Computed values

compound; space group; case; method; remark; result
AgNaSe4Y2; P2/m; neutral vacancy on the Ag sublattice, 32-site supercell, all Δμ = 0 relative to the elemental phases; DFT (r2SCAN); -; E_f 0.85 eV
cubic ClNaO3; -; (001) slab, 9.9 Å thick; hybrid DFT (HSE06); -; theoretical direct gap E_g,dir 6.999 eV
delafossite silver aluminate; R-3m; (10-10) slab, 5.8 Å thick; DFT (r2SCAN); -; "⟨d_NN⟩ 1.888 angstrom; film thickness (nucleus to nucleus) 5.050 angstrom; shortest interatomic distance d_min 1.791 angstrom"
Na3TaS4 (sodium tetrathiotantalate); I-42m; substitutional Ru impurity at the Ta site, 1 in every 5 substituted; DFT (r2SCAN); -; "net spin magnetisation per cell 1 μ_B; maximum atom-resolved spin moment 0.512 μ_B"
Cd2Mg3Se8Zn3; Pm; substitutional Ga impurity at the Zn site (site 2 of 3), 1 in every 6 substituted; hybrid DFT (HSE06); doubtful: it includes the strain energy of another functional's geometry; ΔE_sub 1.39 eV
MgMnRhPt; F-43m; (110) surface, 6.5 Å film; DFT (PBEsol); -; "DOS near E_F (about ±0.2 eV) 0.773 states/eV per atom; spin polarization ratio near the Fermi energy 36.84 %; maximum atom-resolved spin moment 3.866 μ_B"
Co6Sn6Ti; P6/mmm; -; BEEF-vdW; -; "DOS near E_F (about ±0.4 eV) 1.010 states/eV per atom; spin polarization ratio near the Fermi energy 3.16 %; maximum atom-resolved spin moment 0.609 μ_B"
Ti5In11; P4mm; Zn substituting for In (site 6 of 7), 1 in 22; r2SCAN+SOC; -; DOS near E_F (about ±0.4 eV) 0.510 states/eV per atom
Ca3Se4Sn; P4/mmm; (110) slab, 5.9 Å thick; DFT (LDA); -; ionization potential (IP) 4.43 eV
Mn2S6Sn; C2/m; two-dimensional structure, 2-layer slab; r2SCAN+rVV10; -; "⟨d_NN⟩ 2.369 angstrom; thickness excluding van der Waals radii 8.597 angstrom; average spacing between adjacent layers 5.757 angstrom"
CdBr2 (cadmium bromide); P63mc; two-dimensional structure, 4-layer slab; vdW-DF-cx; -; ionization potential (IP) 7.31 eV
Al5AsP4; Cm; neutral P-on-As antisite, cell size N_atoms = 50; DD-r2SCANH; -; "theoretical largest spacing between adjacent energy levels near the Fermi level 2.534 eV; theoretical E_LUMO − E_HOMO 2.534 eV"
Ag2S2SeTe; Cc; -; hybrid DFT (HSE06); -; "theoretical largest spacing between adjacent energy levels near the Fermi level 2.379 eV; theoretical E_LUMO − E_HOMO 2.379 eV"
N2TaY; R-3m; -; r2SCAN+SOC; -; theoretical E_gap 0.00 eV
Cu2P; -; (111)-oriented film, about 12 Å thick, with palladium in place of the outermost copper; DFT (PBEsol); -; "⟨d_NN⟩ 2.329 angstrom; thickness excluding van der Waals radii 10.81 angstrom; first-neighbor distance from a substitutional site to the film's host atoms 2.332 angstrom"
ScAuSnS2Se; Cmcm; Br substituting for Se, 1 in 6; SevenNet-0 (machine-learned potential); -; ΔE_sub -0.36 eV
Be2SnSiP4; I-4; (100) surface, 5.2 Å film; SCAN+rVV10; -; theoretical E_gap 0.29 eV
Bi2CoNiZr2; P-4m2; -; DFT (PBEsol); -; bulk modulus K 127 GPa
InAl3As3Sb; C2; neutral As-on-Al antisite (next to 2 As and 2 Sb), 48-atom cell; DFT (r2SCAN); -; "theoretical largest spacing between adjacent energy levels near the Fermi level 0.541 eV; theoretical E_LUMO − E_HOMO 0.152 eV"
Ge3Se2Te; P21/m; -; DFT (LDA); -; theoretical E_gap 0.00 eV
MgS5SeZn5; P3m1; -; DFT (LDA); -; "theoretical largest spacing between adjacent energy levels near the Fermi level 1.448 eV; theoretical E_LUMO − E_HOMO 1.448 eV"
MgPb3S5Sn; R3m; (11-20) slab, 4.0 Å thick; BLYP; doubtful: it includes the strain energy of another functional's geometry; γ_surf 0.06 J/m2
MgHg3SeTe3; Pmm2; -; hybrid DFT (HSE06); doubtful: it includes the strain energy of another functional's geometry; heat of formation -0.50 eV atom⁻¹
BiLuO3; R3c; (11-20) slab, 8.8 Å thick; DFT (r2SCAN); -; γ_surf 1.12 J/m2
Pd2V3; I4/mmm; neutral vacancy on the Pd sublattice, cell size N_atoms = 25; HSEsol; -; DOS near E_F (about ±0.4 eV) 0.637 states/eV per atom
α′-Ag3In; -; substitutional Ni impurity at the Ag site, Ni doping level: 16.7%; PBEsol+DMFT; -; "maximum long-time d-shell magnetic moment in the paramagnetic phase 0.169 μ_B; largest instantaneous d-shell moment m_inst 0.978 μ_B"
Au2CoIn3Ni10; Pmmm; -; PBEsol+DMFT; -; theoretical E_gap 0.00 eV
FeZn2; Cmcm; -; DFT (r2SCAN); -; "length of lattice vector a 2.621 angstrom; unit cell dimension b 14.12 angstrom; c-axis lattice parameter 4.231 angstrom; calculated density 7.913 g/cm3; ⟨d_NN⟩ 2.563 angstrom; shortest interatomic distance d_min 2.516 angstrom"
zinc blende GeSi; -; substitutional Zn impurity at the Si site, 1 in every 27 substituted; DFT (r2SCAN); -; "length of lattice vector a 5.549 angstrom; avg. dopant–NN distance (4 neighbors) 2.415 angstrom; lattice volume change on a per-atom basis 0.188 %"
Ta4CN; C2/m; -; DFT (r2SCAN); -; "length of lattice vector a 11.16 angstrom; unit cell dimension b 3.099 angstrom; c-axis lattice parameter 5.369 angstrom; calculated density 15.29 g/cm3; ⟨d_NN⟩ 2.175 angstrom; angle between the a and c axes of the conventional cell 118.7 degrees"
Al2CoIr2MnTi2; P-4m2; -; DFT (r2SCAN); doubtful: the run may have ended in a false, metastable or unconverged electronic or spin state; spin polarization ratio near the Fermi energy -11.19 %
Al2PtSr; R-3m; (11-20) slab, 10.8 Å thick; hybrid DFT (HSE06); -; theoretical E_gap 0.00 eV